DFT results

| Crystal | Symmetry | Functional | Electron effective mass [m_e] |
|---|---|---|---|
| Mg3Cd3SeTe5 | P3m1, no. 156 | LDA | 0.12 |